Computed values

[r2SCAN] amorphous 1:4:1 indium-gallium-zinc oxide, Ga atom (bonded to 5 O; 3.97 Å from the defect) at interstitial H (charge -1; as a hydroxyl; nearest metals Zn at 2.4 Å, Ga at 2.5 Å, In at 2.6 Å, Zn at 2.7 Å and Zn at 2.7 Å) (remark: such values missed their lab check; a learned potential made the glass; it may ionize in a larger cell; metals trap two of the electrons, and in HSE06 such forms are almost never as stable as charge +1): ⁷¹Ga NMR quadrupolar coupling parameter C_Q = -7.4 MHz, quadrupole asymmetry parameter η = 0.68
[r2SCAN] amorphous 2:3:1 indium-gallium-zinc oxide, Ga atom (with a share of the trapped electrons; neighbours O at 1.84, 1.96 and 2.15 Å; nearest metal In at 2.84 Å; 1.49 Å from the defect) at an O vacancy (charge 0; the missing O was bonded to 1 In and 2 Ga; nearest metals Ga at 1.5 Å, In at 1.9 Å, Ga at 2.4 Å, Ga at 3.3 Å and Ga at 3.7 Å) (remark: such values missed their lab check; a learned potential made the glass): ⁷¹Ga NMR quadrupolar coupling parameter C_Q = -34.9 MHz, quadrupole asymmetry parameter η = 0.86
[r2SCAN] amorphous In-Ga-Zn oxide (In:Ga:Zn = 3:2:1), Ga atom (bonded to 4 O; 3.48 Å from the defect) at an O vacancy holding one H (charge -1; as H on metal; the missing O was bonded to 1 In, 2 Ga and 1 Zn; nearest metals Ga at 1.8 Å, Ga at 2.2 Å, In at 2.5 Å, Ga at 3.0 Å and Zn at 3.2 Å) (remark: such values missed their lab check; a learned potential made the glass; it may ionize in a larger cell; metals trap two of the electrons, and in HSE06 such forms are almost never as stable as charge +1; includes a lasting rearrangement of the glass): ⁷¹Ga NMR quadrupolar coupling parameter C_Q = -11.5 MHz, quadrupole asymmetry parameter η = 0.67
[LAK on r²SCAN geometries] a-Ga2O3, Ga atom (bonded to 4 O; 3.39 Å from the defect) (the higher in coupling of 2 such) at interstitial H (charge -1; as a hydroxyl; nearest metals Ga at 2.4 Å, Ga at 2.6 Å, Ga at 3.0 Å, Ga at 3.4 Å and Ga at 3.4 Å) (remark: such values missed their lab check; a learned potential made the glass; metals trap two of the electrons; includes a lasting rearrangement of the glass): ⁷¹Ga NMR quadrupolar coupling parameter C_Q = -15.1 MHz
[LAK on r²SCAN geometries] amorphous Ga-Zn mixed oxide with a molar Ga-to-Zn ratio of 1:1, Ga atom (bonded to 4 O; 3.38 Å from the defect) at interstitial H (charge -1; as H on metal; nearest metals Zn at 1.7 Å, Zn at 1.7 Å, Ga at 3.1 Å, Ga at 3.2 Å and Ga at 3.4 Å) (remark: such values missed their lab check; a learned potential made the glass; usually not the lowest form at this charge): ⁷¹Ga NMR quadrupolar coupling parameter C_Q = 14.7 MHz
[r2SCAN] amorphous Ga-Zn oxide (Ga:Zn = 5:1), Ga atom (bonded to 4 O; 3.76 Å from the defect) at an O vacancy with one H 2.8 Å away (charge -1; as H on metal; the missing O was bonded to 3 Ga; the metals nearest to the vacant site are Ga at 1.5 Å, Ga at 1.6 Å, Ga at 2.3 Å, Ga at 2.9 Å and Ga at 3.1 Å) (remark: such values missed their lab check; a learned potential made the glass; metals trap two of the electrons): ⁷¹Ga NMR quadrupolar coupling parameter C_Q = 24.1 MHz, quadrupole asymmetry parameter η = 0.06
[HSE06 on r²SCAN geometries] amorphous 3:1:2 indium-gallium-zinc oxide, Ga atom (with a share of the trapped electrons; neighbours O at 1.90, 1.94 and 1.95 Å; nearest metal Zn at 2.49 Å; 1.61 Å from the defect) at an O vacancy with one H 3.6 Å away (charge -1; as H on metal; the missing O was bonded to 3 In and 1 Ga; the metals nearest to the vacant site are Zn at 1.5 Å, Ga at 1.6 Å, In at 2.5 Å, Zn at 2.8 Å and Zn at 3.5 Å) (remark: such values missed their lab check; a learned potential made the glass; it may ionize in a larger cell; metals trap two of the electrons, and in HSE06 such forms are almost never as stable as charge +1): ⁷¹Ga NMR quadrupolar coupling parameter C_Q = -18.7 MHz, quadrupole asymmetry parameter η = 0.42
[LAK on r²SCAN geometries] amorphous In-Ga mixed oxide with a molar In-to-Ga ratio of 1:5, Ga atom (bonded to 5 O; 3.38 Å from the defect) at interstitial H (charge -1; as a hydroxyl; nearest metals Ga at 2.4 Å, Ga at 2.5 Å, In at 2.6 Å, Ga at 3.0 Å and Ga at 3.1 Å) (remark: such values missed their lab check; a learned potential made the glass; metals trap two of the electrons, and in HSE06 such forms are almost never as stable as charge +1): ⁷¹Ga NMR quadrupolar coupling parameter C_Q = -16.5 MHz
[r2SCAN] amorphous In-Ga mixed oxide with a molar In-to-Ga ratio of 2:1, Ga atom (bonded to 4 O; 3.00 Å from the defect) at an O vacancy (charge 0; the missing O was bonded to 1 In and 2 Ga; nearest metals In at 1.8 Å, Ga at 1.8 Å, Ga at 2.7 Å, Ga at 3.0 Å and In at 3.6 Å) (remark: such values missed their lab check; a learned potential made the glass; the structure isn't a minimum in HSE06; it may ionize in a larger cell): ⁷¹Ga NMR quadrupolar coupling parameter C_Q = 24.7 MHz, quadrupole asymmetry parameter η = 0.51
[r2SCAN] amorphous 2:1:3 indium-gallium-zinc oxide, Ga atom (with a share of the trapped electrons; neighbours O at 1.91, 1.92 and 1.99 Å; nearest metal Zn at 2.59 Å; 1.39 Å from the defect) at an O vacancy (charge 0; the missing O was bonded to 1 Ga and 2 Zn; nearest metals Ga at 1.4 Å, Zn at 1.5 Å, Zn at 2.1 Å, Zn at 3.1 Å and In at 3.5 Å) (remark: such values missed their lab check; a learned potential made the glass): ⁷¹Ga NMR quadrupolar coupling parameter C_Q = -22.8 MHz, quadrupole asymmetry parameter η = 0.70
[HSE06 on r²SCAN geometries] amorphous Ga-Zn mixed oxide with a molar Ga-to-Zn ratio of 1:2, Ga atom (bonded to 4 O at 1.81 to 1.88 Å), defect-free quenched configuration #7 (remark: such values missed their lab check; a learned potential made the glass): ⁷¹Ga NMR quadrupolar coupling parameter C_Q = -14.9 MHz
[HSE06 on r²SCAN geometries] amorphous In-Ga mixed oxide with a molar In-to-Ga ratio of 1:2, Ga atom (bonded to 5 O; 3.66 Å from the defect) at interstitial H (charge +1; as a hydroxyl; nearest metals Ga at 2.4 Å, In at 2.6 Å, In at 2.7 Å, In at 3.0 Å and Ga at 3.1 Å) (remark: such values missed their lab check; a learned potential made the glass): ⁷¹Ga NMR quadrupolar coupling parameter C_Q = 23.5 MHz
[LAK on r²SCAN geometries] amorphous Ga-Zn mixed oxide with a molar Ga-to-Zn ratio of 2:1, Ga atom (neighbours O at 1.83, 1.83 and 1.94 Å; H at 1.60 Å; nearest metal Zn at 2.80 Å; 1.6 Å from the defect) at an O vacancy holding one H (charge +1; as H on metal; the missing O was bonded to 2 Ga and 2 Zn; nearest metals Ga at 2.2 Å, Zn at 2.4 Å, Ga at 2.4 Å, Zn at 2.6 Å and Ga at 3.5 Å) (remark: such values missed their lab check; a learned potential made the glass): ⁷¹Ga NMR quadrupolar coupling parameter C_Q = 25.6 MHz, quadrupole asymmetry parameter η = 0.43
[r2SCAN] amorphous In-Ga oxide (In:Ga = 1:1), Ga atom (bonded to 5 O at 1.83 to 2.13 Å), defect-free, quenched sample 6 (remark: such values missed their lab check; a learned potential made the glass): ⁷¹Ga NMR quadrupolar coupling parameter C_Q = -13.2 MHz, quadrupole asymmetry parameter η = 0.85
[r2SCAN] amorphous 1:2:1 indium-gallium-zinc oxide, Ga atom (bonded to 4 O; to 5 O without the defect; 3.90 Å from the defect) at an O vacancy (charge 0; the missing O was bonded to 1 In and 3 Ga; nearest metals Ga at 1.4 Å, In at 2.0 Å, Ga at 2.3 Å, Ga at 2.6 Å and Ga at 3.5 Å) (remark: such values missed their lab check; a learned potential made the glass): ⁷¹Ga NMR quadrupolar coupling parameter C_Q = 16.3 MHz, quadrupole asymmetry parameter η = 0.68
[HSE06 on r²SCAN geometries] amorphous In-Ga-Zn oxide (In:Ga:Zn = 2:1:2), Ga atom (bonded to 4 O; 3.55 Å from the defect) (the higher in coupling of 2 such) at an O vacancy with one H 2.2 Å away (charge -1; as H on metal; the missing O was bonded to 2 In and 1 Zn; the metals nearest to the vacant site are Zn at 1.7 Å, In at 2.0 Å, In at 2.4 Å, Zn at 2.9 Å and Ga at 3.5 Å) (remark: such values missed their lab check; a learned potential made the glass; metals trap two of the electrons, and in HSE06 such forms are almost never as stable as charge +1): ⁷¹Ga NMR quadrupolar coupling parameter C_Q = 22.4 MHz
[LAK on r²SCAN geometries] amorphous Ga-Zn mixed oxide with a molar Ga-to-Zn ratio of 1:5, Ga atom (neighbours O at 1.84, 1.86 and 1.87 Å; H at 1.62 Å; nearest metal Zn at 3.04 Å; 1.62 Å from the defect) at an O vacancy holding one H (charge -1; as H on metal; the missing O was bonded to 2 Ga and 1 Zn; nearest metals Ga at 1.6 Å, Zn at 2.0 Å, Ga at 2.9 Å, Zn at 3.0 Å and Zn at 3.3 Å) (remark: such values missed their lab check; a learned potential made the glass; metals trap two of the electrons, and in HSE06 such forms are almost never as stable as charge +1; the sign means little, as η is near 1): ⁷¹Ga NMR quadrupolar coupling parameter C_Q = -9.1 MHz, quadrupole asymmetry parameter η = 0.92
[LAK on r²SCAN geometries] amorphous 1:3:2 indium-gallium-zinc oxide, Ga atom (bonded to 4 O and 1 H; to 4 O without the defect; 1.83 Å from the defect) at an O vacancy with one H 2.6 Å away (charge -1; as H on metal; the missing O was bonded to 1 Ga and 3 Zn; the metals nearest to the vacant site are Ga at 1.5 Å, Zn at 1.7 Å, Zn at 1.8 Å, Zn at 3.0 Å and Ga at 3.3 Å) (remark: such values missed their lab check; a learned potential made the glass; metals trap two of the electrons, and in HSE06 such forms are almost never as stable as charge +1): ⁷¹Ga NMR quadrupolar coupling parameter C_Q = -32.5 MHz